Calculated properties

gaseous MgCp(iPr), name: (cyclopentadienyl)(isopropyl)magnesium | binary-encounter-Bethe (BEB) theory on G0W0 levels//ωB97X-D3(BJ) (remark: not checked against measurements) | electron-impact total ionization cross section (TICS) at 70 eV: 24.4 Å² | electron-impact total ionization cross section (TICS) at 100 eV: 23.3 Å² | electron-impact total ionization cross section (TICS) at 200 eV: 18.0 Å² | electron-impact total ionization cross section (TICS) at 500 eV: 10.3 Å² | electron-impact total ionization cross section (TICS) at 1000 eV: 6.21 Å²
fluorinated α-phase Al₂O₃(0001) with 10.2 F per square nanometre, ligand transfer F* + AlCl(CH3)2 → CH3* + AlFCl(CH3), which hands CH3 to a top Al atom (originally bonded to 2 O and 2 F; already with 2 CH3 in place of as many F), simulation cell with a 1.37 nm² cross-section parallel to the surface | r²SCAN+rVV10 (remark: this method missed its lab check on barriers; a lower path may exist; the barrier may be largely the molecule's release from another site; the starting surface has a lower form) | intrinsic barrier from the adsorbed state: 2.71 eV | ΔE_TS (relative to the separated reactants): 1.13 eV | barrier for the reverse step, starting from the adsorbed products: 0.41 eV
wurtzite GaN, S replacing N next to a vacancy on the N sublattice (S_N–V_N), charge +1, spin 1/2, about C1 symmetry, nucleus: Ga with 4 N at 1.94 to 1.95 Å, 5.46 Å from the atom with the most spin | PBEsol on HSE06 geometries (remark: the isotropic part lacks core polarization) | gallium-69 contact hyperfine constant: 58.6 MHz | ⁶⁹Ga anisotropic hyperfine parameter b (A∥ = a + 2b): 1.93 MHz
monoclinic HfO₂, S replacing O next to a vacancy on the Hf sublattice (S_O–V_Hf), q = -1, S = 1/2, 3-fold coordinated O site with a mean Hf–O distance of 2.08 Å, approximate C1 symmetry | PBEsol on HSE06 geometries (remark: this charge is never the stable one) | total spin population on the Hf atoms: 0.04 electrons | total spin population on the O atoms: 0.40 electrons | total spin population on the S atoms: 0.56 electrons
wurtzite BeO (P63mc), F on O's site next to F on O's site, in its lowest form at each charge | HSE06 (remark: not checked against measurements) | transition level ε(2-/0) measured from the VBM: 8.24 eV | pressure derivative of the (0/-2) level position above the valence-band maximum: 29 meV/GPa | pressure coefficient of the (0/-2) transition level relative to the conduction band, as depth below the CBM: 21 meV/GPa
OsAl (Pm-3m), Sc migration by the vacancy mechanism, on Al's site, paired with a vacancy of Al | PBEsol on r²SCAN geometries (remark: not checked against measurements; in the lowest pair an atom of Os has filled the Al vacancy and left its own site empty) | vacancy–solute binding energy, positive for attraction: 0.22 eV
a free-standing (100) film of 8 cation layers cut from tetragonal (P42/nmc) Hf0.5Zr0.5O2, indexed on a 3.6 × 3.6 × 5.2 Å cell, Hf and Zr in alternate planes, with 1 NH3 taken up on each face per 37 Å² cell | PBEsol on r²SCAN+rVV10 geometries (remark: not checked against measurements) | ΔE_bulk of the parent phase relative to the m-phase (P21/c): 106.7 meV per cation
α-cristobalite SiO2(101) with 4.9 single silanols per nm², etch step (*O)2SiF2 + HF(g) + NH3(g) → (*O)SiF3 + *OH + NH3(g) (HF breaking the Si-O back bond, with NH3 as the proton's relay; once the site has reacted with 1 HF), 1.63 nm² cell | r²SCAN+rVV10 (remark: not checked against measurements; a proton is already shared or passed in the adsorbed state) | ΔE_co-ads of the two molecules prior to reaction (negative means binding): -1.74 eV
Ge on Si's site near the interface of SiO2 on Si0.5Ge0.5(001) strained to Si, 2.2 Å into the amorphous SiO2 from interface 1, at a site bonded to 4 O | r2SCAN (remark: one site in one model; shallow levels aren't counted) | charge state stable throughout the band gap of Si₀.₅Ge₀.₅: 0.00 e
polar orthorhombic (Pca21) HfO₂ with Pr on 12.5% of the cation sites and compensating vacancies on 3.12% of the O sites, zero external stress, single Hf₂₈Pr₄O₆₂ SQS cell, concerted ferroelectric switching by O migration across the cation layers via Pbcm | r2SCAN (remark: not checked against measurements; the polar phase is strongly distorted; includes an atom's hop to another site) | ferroelectric switching energy barrier: 194.7 meV per formula unit | total energy change on polarization reversal with the dopant configuration frozen: 24.6 meV per formula unit | half the switched polarization along c: 74.9 μC/cm²
adsorbed NH₃ on Ir(111) with preadsorbed CO at 7.8 per nm², 1.03 nm² of surface per periodic cell | rev-vdW-DF2 | net QTAIM charge on the adsorbate: 0.23 e | adsorbate-induced work function change: -0.43 eV | harmonic ν_max of the adsorbate: 3440 cm^-1
gaseous Ga(CH2Ph)Cl2, name: (benzyl)dichlorogallium | binary-encounter-Bethe (BEB) theory on G0W0 levels//ωB97X-D3(BJ) (remark: not checked against measurements) | position of the maximum in the electron ionisation cross-section: 72 eV
amorphous Al2O3 on amorphous SiO2, O vacancy (charge 0; 4.8 Å into the amorphous SiO2 from the interface; nearest its centre are Si at 1.2 Å, Si at 1.4 Å and O at 2.1 Å) in a stack | PBEsol on HSE06 geometries (remark: atoms' shifts narrowly missed their lab check; one small model of the interface) | Si 2p ΔBE due to the defect (initial state, single atom, r = 3.6 Å from the defect centre): 0.02 eV | defect-induced initial-state Si 2p binding-energy shift for one atom 3.7 Å from the defect center (lower-valued of 2 site types at that distance): 0.03 eV | initial-state contribution to the defect-induced Si 2p binding-energy shift ΔE_B of an individual atom 3.7 Å from the defect center (algebraically higher of 2 distinct shifts at that distance): 0.12 eV | Si 2p ΔBE due to the defect (initial state, single atom, r = 3.8 Å from the defect centre): 0.01 eV | O 1s ΔBE due to the defect (initial state, single atom, r = 3.8 Å from the defect centre): -0.07 eV | Si 2p ΔBE due to the defect (initial state, single atom, r = 3.9 Å from the defect centre): 0.01 eV
a shorted capacitor of wurtzite Al0.67Sc0.33N (0001) between Mo(110) electrodes, 8 cation planes thick, ordered alloy with zigzag chains of the rarer cation, bcc Mo strained to fit the film, abrupt single-domain model, with 1/3 H added for each outermost cation at its top interface, polarized away from the top interface | PBEsol on r²SCAN+rVV10 geometries (remark: not checked against measurements; includes any change in the interface's reconstruction) | hydrogenation energy of the interface relative to the stoichiometric one, referenced to H₂ at 0 K, uncorrected: -0.09 eV per H added
(111) surface of diamond covered with hydrogen except at the reaction site, reaction SiH2(g) → SiH2* (addition to dangling bonds; one Si atom bonds to the bare site) at a bare C atom, H adsorbed on a neighbouring C atom, 0.88 nm² slab cell | r²SCAN+rVV10 (remark: a structure isn't fully relaxed) | zero-point energy correction to the reaction energy from the separated reactants to the product: 0.15 eV
β-Ga₂O₃, Ca replacing Ga next to a vacancy on the O sublattice (Ca_Ga–V_O), 4 O around the Ga site (mean 1.84 Å) and 3 Ga around the O site (mean 1.91 Å), M = 1 μ_B for charge +2, 0 μ_B for charge +1, charge +1 in its metastable form | HSE06 (remark: from an extrapolated curve; such barriers missed their lab check, and real ones can be far lower) | Marcus barrier height for electron trapping at the defect with charge +2: 1.16 eV
an extra Ba atom in amorphous La2O3, charge +2, mean over cells' lowest sites | r2SCAN (remark: a learned potential made the glass) | Bader charge of Ba: 1.53 e | total magnetisation: 0.0 μ_B
4H-SiC (#186), Ga replacing Si next to a H interstitial (Ga_Si–Hᵢ), ground-state configuration in each charge state | r2SCAN (remark: the pair may not be bound; not checked against measurements) | lowest of the three principal elastic dipole components, charge -2, Fermi level pinned to the VBM (positive = lattice dilation): 6.0 eV | median eigenvalue of P_ij for q = -2 and E_F = E_v (positive = lattice expansion): 6.7 eV | largest eigenvalue of the defect force-dipole tensor at charge -2, with the Fermi level at the valence band edge (positive when the defect expands the lattice): 18.5 eV
monolayer WSe₂, one impact of a neutral 25 eV Ar atom, 0° incidence, aimed 0.1 Å from the midpoint of the widest opening between the uppermost atoms, line of flight 1.81 Å from a top-layer Se atom and 1.94 Å from a second top-layer Se atom, T_slab = 0 K, at the force maximum on the projectile | r2SCAN (remark: not checked against measurements; one trajectory, not a mean) | potential energy V (zero for the slab at rest with the projectile far away): 12.12 eV
β-Si₃N₄(0001) with surface group densities of 6.0 nm⁻² for OH and 6.0 nm⁻² for NH, etch step (*N)2(*NH)Si(OH) + HF(g) + HF(g) → (*N)(*NH)SiF(OH) + *NH + HF(g) (HF breaking the Si-N back bond (to *N), with a second HF as the proton's relay), computational cell spanning 1.50 nm² in the surface plane | transition-state theory on HSE06-D3(BJ)//r²SCAN+rVV10 with a CCSD(T) cluster correction (remark: r2SCAN+rVV10 missed its lab check on barriers; a higher saddle may lie on the way; the saddle may be that of another motion; the surface is metastable, as it has a lower form) | log10 of the rate constant in s⁻¹ for reaction from the adsorbed state at 25 °C: -11.1 | log10 of the rate constant in s⁻¹ for reaction from the adsorbed state at 250 °C: -1.0 | log10 of the rate constant in s⁻¹ for reaction from the adsorbed state at 600 °C: 4.3
ScAl (Pm-3m), Mn on Al's site | optB86b-vdW on r²SCAN geometries | local magnetic moment on Mn: 0 μ_B
Mo_i in amorphous Al₃O₃N, Fermi level at the middle of the band gap | r²SCAN+rVV10 on r²SCAN geometries (remark: not checked against measurements; a learned potential made the glass; a higher charge may be more stable) | preferred charge state: 2 e
Zn2SnO4 (P4122) with Sb on 6.25% of the Sn sites (7.7×10²⁰ cm⁻³), periodic array of neutral dopants, at the undoped r2SCAN lattice, no spin-orbit coupling | r2SCAN (remark: the same calculation in HSE06 missed its lab check) | calculated change in E_g on adding as many electrons to the undoped host in jellium: -0.010 eV | optical gap widening in a charged cell of the undoped host with as many extra electrons and a uniform positive background: 0.955 eV | electron effective mass from the plasma frequency (undoped host in jellium, same n): 0.398 m0 | unscreened plasma energy ħω_p of the undoped host at the same electron density in jellium: 1.63 eV
Ge₄SeS₃ (#2), I replacing Se (I_Se), atomically ordered alloy | DD-RSH-CAM | nearest-neighbour I–Ge distance, charge state +1: 2.81 angstrom | distance of the I atom from the lattice site, charge +1: 0.05 angstrom | nearest-neighbour I–Ge distance, charge state -1: 2.75 angstrom | distance of the I atom from the lattice site, charge -1: 0.09 angstrom
0.5 ML O(3-fold hollow)/Mo(110)-(2×1), Zr atom (in C9H24N3Zr; bonded to 3 N, H and C, and to 2 O of the surface) of reacted Zr(NEtMe)4 (split into C9H24N3Zr (on Mo and O) and C3H8N (on Mo)), at a coverage of 0.55/nm² | PBEsol ΔSCF on r²SCAN+rVV10 geometries (remark: not checked against measurements; other products may be lower; less sure for a transition metal in a compound) | core-level Zr 3d5/2 binding-energy shift (relative to Zr bonded to 4 N in gaseous Zr(NEtMe)4, after adding the adsorbate-free surface's work function): 0.59 eV
otherwise H-terminated Ge(001)-(2×1), reaction SiH2CH3* + H* → SiH2* + CH4(g) (elimination from an adsorbed fragment; the group's CH3 leaves with the other site's H) at neighbouring atoms of two dimers in one row (Ge-SiH2CH3 and Ge-H), cell cross-section 2.56 nm² parallel to the surface | r²SCAN+rVV10 (remark: not checked against measurements; a state with two lone dangling bonds may have a lower, spin-polarized form; its electronic state is in doubt; other bonds change too; the path's product lies well above the lowest) | reaction energy to the separated products: 1.44 eV | E_des (product): 0.07 eV
aqueous conversion of [Co(C3H4N2)2(OH)(H2O)2]⁺ (trigonal bipyramidal, quartet, ligand bound by 2 ring N, protonated at ring N ×2) to [Co(C3H4N2)2(OH)(H2O)3]⁺ (octahedral, quartet, ligand bound by 2 ring N, protonated at ring N ×2), balanced by liquid water; ligand, in any protonation state: imidazole | ωB97M-V/SMD//B3LYP-D4 with 12 explicit outer waters and a learned potential's vibrations (remark: not checked against measurements; unsure by about 10 kJ/mol) | standard ΔG at 25 °C: 10.0 kJ mol⁻¹
antiparallel CdCl₂/HfSe₂ heterobilayer (CdCl₂ on top) in AbC CbA stacking, stacking order: bottom → top, anions: uppercase, in-plane lattices: strained to match | optB86b-vdW (remark: not checked against measurements) | potential step (top vacuum minus bottom vacuum): 73.4 mV
Si diffusion along the Σ7 (21-30)[0001] symmetric tilt grain boundary in hcp Ru | RPBE (remark: the same calculation in r2SCAN missed its lab check) | energy difference between substitutional Si and the most stable state of Si there: 0.00 eV | energy of the Si_Ru–V_Ru pair relative to the most stable Si state there: 0.67 eV | energy of the Si interstitial/interstitialcy relative to the lowest-energy Si configuration there: 0.85 eV
interstitial C defect in the near-interface region of a SiO₂/4H-SiC(112̄0) stack, 4.6 Å into the amorphous SiO2 from interface 2, bonded to 1 O + 1 Si at charge +2, bonded to 1 O + 2 Si at charge -2, Fermi level at the VBM of 4H-SiC, against graphite | HSE06 (remark: one site in one model; includes a wider rearrangement of the stack; its rebonding leaves an atom further out short of a bond; not converged with the cell's size; not checked against measurements) | formation energy for a defect charge of +2: 2.64 eV
bare (1̄11) surface of monoclinic ZrO₂, ligand transfer O* + COCl2 → O-COCl* + Cl*, which hands Cl to a top Zr atom (originally bonded to 6 O), simulation cell with a 1.33 nm² cross-section parallel to the surface | transition-state theory on ωB97M-V//r²SCAN+rVV10 (remark: not checked against measurements; a lower path may exist) | log10 of the rate constant (s⁻¹) from the adsorbed state at 150 °C: 10.0 | log10 of the rate constant (s⁻¹) from the adsorbed state at 250 °C: 10.4 | log10 of the rate constant (s⁻¹) from the adsorbed state at 350 °C: 10.7
polar o-phase (Pca21) HfO₂ (100) film with 6 layers of metal ions and vacuum on both sides, polar axis c, 1×2 cell, bare, 2 In for Hf and 1 O vacancy per 51 Å² cell, dopants in the middle layers | one-shot HSE06 on r²SCAN+rVV10 orbitals and geometries (remark: not checked against measurements; the doped film is only metastable; the k-mesh can miss a band edge) | ionisation energy I measured to the upper of the slab's two vacuum levels: 8.44 eV | ionisation energy I measured to the lower of the slab's two vacuum levels: 8.07 eV | electron affinity E_ea of the termination with the higher vacuum energy: 3.87 eV | electron affinity (EA) on the lower-vacuum-level side: 3.49 eV | calculated energy band gap (counting any surface states): 4.58 eV